Calculated properties

We ran DFT-r2SCAN on perovskite KNiF₃ and found that its cohesive energy is 4.26 eV per atom.

We ran r2SCAN+rVV10 on triclinic BaZnP₂O₇ (No. 2) and found that its cohesive energy is 5.49 eV per atom.